r2SCAN run on FePdPt (space group I4mm) finished: bulk modulus K = 204 GPa
r2SCAN run on monoclinic SrMnN2 (space group #4) finished: bulk modulus K = 114 GPa
r²SCAN+U+rVV10 run on triclinic Cr2Ru2O11 (space group #2) finished: bulk modulus K = 38 GPa
r2SCAN run on Mn7Co11C2 (space group P42/m) finished: bulk modulus K = 195 GPa
r2SCAN run on orthorhombic Mo3C2 (space group #31), ISPIN = 1 finished: bulk modulus K = 311 GPa
r2SCAN run on rhombohedral La4Fe3Ru (space group #166) finished: bulk modulus K = 24 GPa
PBEsol run on rhombohedral Ti15MnC8 (space group #160) finished: bulk modulus K = 144 GPa
r2SCAN run on BaAcGe3 (space group I-42d) finished: bulk modulus K = 48 GPa
r2SCAN run on hexagonal Cr4GaGeC2 (space group #187) finished: bulk modulus K = 121 GPa
r2SCAN run on cubic ScPd2Ge (space group #225) finished: bulk modulus K = 141 GPa
r2SCAN run on monoclinic tin hypothiodiphosphate (space group #7) finished: bulk modulus K = 15 GPa
r2SCAN run on MnGeO3 (space group P63/mmc) finished: bulk modulus K = 173 GPa